Computed values

Nb$_{5}$S$_{2}$ (I4/mmm), (001) face; rev-vdW-DF2; γ$_{surf}$ 0.36 J/m^2
Mg$_{7}$Sc$_{16}$SbO$_{32}$ (P$\bar{4}$3m); r²SCAN0; net magnetic moment μ 0.00 μB/atom
CdIr$_{2}$O$_{6}$ (P$\bar{3}$1m); r2SCAN meta-GGA (remark: the magnetic order is undecided); net magnetic moment μ 0.00 μB/atom
ordered CdTe$_{0.25}$S$_{0.75}$ (R3m); r²SCAN+rVV10; shear elastic modulus 15 GPa; Young's modulus (Y) 42 GPa